DFT results

We ran MS0 on Fe2Si8As3P5 in P1 (P1 order with 47% unlike pairs) (remark: doubtful: it includes the strain energy of another functional's geometry) and found that its energy relative to the P1 ordering with 58% unlike pairs is 4.448 meV per atom.

We ran r2SCAN meta-GGA on Y7LuC3N in R3m (at 3 GPa) and found that its V/N is 21.3 Å3/atom.

When Ba2WAuO6 in C2/m is calculated with PET-OMat-S (machine-learned potential), the V/N is 16.1 Å3/atom.

We ran r2SCAN meta-GGA on InGaPAs in Pmm2 (+0.8% biaxial strain in the (001) plane) and found that its effective mass of electrons is 0.06 m0.

When SrPbGe2O6 in Fm-3m is calculated with MS2, the theoretical VBM–CBM gap is 0.00 eV.

When Cu2AuAl in P4/mmm (on the lattice of Pd2AuAl) is calculated with PET-OMAD-S (machine-learned potential), the elastic tensor component C11 is 121.2 GPa, the elastic tensor component C12 is 73.86 GPa, the elastic tensor component C13 is 88.97 GPa, the elastic tensor component C33 is 74.82 GPa and the elastic tensor component C44 is 45.76 GPa.

When Ag6BiSbTe4Se4 in P1 is calculated with PET-MAD-S 1.6 (machine-learned potential), the arithmetic mean of the Voigt and Reuss shear moduli is 7.42 GPa, the Young's modulus E in the Hill approximation is 20.63 GPa, the polycrystalline Poisson's ratio ν (Hill average) is 0.389, the speed of sound (longitudinal, polycrystalline) is 2.590 km/s, the aggregate shear-wave velocity V_S is 1.102 km/s and the θ_D from the mean sound velocity is 118.5 K.

When titanium monosulfide in P-6m2 (+2.4% biaxial strain in the (11-20) plane, other dimensions held) is calculated with HSE06 hybrid DFT, the theoretical VBM–CBM gap is 0.00 eV.

We ran r2SCAN meta-GGA on Cu5AuSn2 in Amm2 (-0.75% biaxial strain in the (001) plane) and found that its electronic DOS in a window of about ±0.2 eV centered on the Fermi energy is 0.245 states/eV per atom, its energy relative to the unstrained structure is 0.783 meV per atom and its mean in-plane stress σ_∥ (positive = tensile) is -1.090 GPa.

When Rb2CdPb in Cmcm (on the lattice of Cs2CdPb) is calculated with r2SCAN meta-GGA, the arithmetic mean of the Voigt and Reuss shear moduli is 4.28 GPa, the Young's modulus E in the Hill approximation is 10.70 GPa, the polycrystalline Poisson's ratio ν (Hill average) is 0.249, the speed of sound (longitudinal, polycrystalline) is 1.738 km/s and the aggregate shear-wave velocity V_S is 1.004 km/s.

When Ga2GeO5 in Pnnm (at 10 GPa) is calculated with GGA-PBEsol, the V/N is 11.6 Å3/atom.

We ran r2SCAN meta-GGA on Ga2F3 in C2/m (at 4 GPa) and found that its effective mass of electrons is 0.59 m0.

When Zr4Cr3C2N5 in R3m is calculated with r2SCAN meta-GGA, the magnetic moment is 0.55 μB per atom.

We ran PET-MAD-S 1.6 (machine-learned potential) on Cd6S2Se3Te in Pm and found that its arithmetic mean of the Voigt and Reuss shear moduli is 15.00 GPa, its Young's modulus E in the Hill approximation is 40.85 GPa, its polycrystalline Poisson's ratio ν (Hill average) is 0.362, its speed of sound (longitudinal, polycrystalline) is 3.600 km/s, its aggregate shear-wave velocity V_S is 1.676 km/s and its θ_D from the mean sound velocity is 183.8 K.

When full-Heusler HfNi2Sn in Fm-3m is calculated with PBEsol+DMFT, the largest long-lived d-shell local moment in the paramagnetic state is 0.056 μ_B, the largest instantaneous d-shell moment m_inst is 0.969 μ_B and the quasiparticle mass renormalisation is 1.196.

We ran HSE06 hybrid DFT on In6N4PAs in P3m1 (at 4 GPa) and found that its V/N is 18.1 Å3/atom.